Computed values

* (100) LaSbTe surface (space group P4/nmm), terminated by LaSbTe over LaSbTe: r2SCAN+rVV10 directionally averaged tensile surface stress 0.5 N/m
* (121) intermetallic TaNb4 surface (space group I4/m), terminated by TaNb4 over TaNb4: r2SCAN meta-GGA directionally averaged tensile surface stress 2.3 N/m
* lanthanum bismuth telluride (La6Bi5Te) (space group C2/m), (131) face, terminated by La6Bi5Te over La6Bi5Te: r2SCAN+rVV10 directionally averaged tensile surface stress 0.8 N/m
* (100) intermetallic Y3Ag2Al3 surface (space group Cmcm), terminated by Y3Ag2Al3 over Y3Ag2Al3: r2SCAN meta-GGA directionally averaged tensile surface stress 1.2 N/m
* LaNi2Si2 (space group I4/mmm), (101) surface, ending in half a plane of La over Ni: r2SCAN meta-GGA directionally averaged tensile surface stress 1.2 N/m
* terbium ruthenium germanide (TbRu2Ge2) (space group I4/mmm), (101) face, terminated by Ge over Ru: r2SCAN meta-GGA directionally averaged tensile surface stress 1.8 N/m
* AlTi4N3 (space group P63/mmc), (10-10) surface, ending in half a plane of Ti4N2 over AlTi2N2: r2SCAN meta-GGA directionally averaged tensile surface stress 1.1 N/m
* yttrium palladium arsenide (YPd5As) (space group P4/mmm), (101) face, terminated by half a plane of Pd over Pd and Pd: r2SCAN meta-GGA directionally averaged tensile surface stress 0.3 N/m